Computed values

HISS gives Ti2RhNiSb2 (R3m) an electronic density of states near the Fermi level (within about 0.4 eV) of 0.422 states/eV per atom.
GGA-PBEsol gives the (010) surface of La2PdCu (Amm2) (3.9 Å film) a surface energy σ of 1.0 J/m².
r2SCAN meta-GGA predicts that rock-salt LuS has an electronic density of states near the Fermi level (within about 0.4 eV) of 0.378 states/eV per atom, a G_H of 49.83 GPa, a polycrystalline Young's modulus (Hill) of 130.1 GPa, a C11 of 281.1 GPa, a C12 of 26.53 GPa and a C44 of 23.38 GPa.
GGA-PBEsol predicts that MnAu5Cu (P4/mmm) has an electronic density of states near the Fermi level (within about 0.4 eV) of 0.327 states/eV per atom, a spin polarisation in the vicinity of the Fermi level of -22.87 % and a largest on-site spin moment of 4.228 μB.